Computed values

Compound	Case	Functional	d_C–C of the adsorbed species [Å]
Ni(Me-amd) adsorbed on Al-terminated NiAl(100)	Me-amd: N,N'-dimethylacetamidinate	rev-vdW-DF2	1.53